formula & space group & theory & ΔEf [eV atom⁻¹] \\
\hline
GaAl2B2N5 & Cm & PET-MAD-S 1.6 (machine-learned potential) & -1.06 \\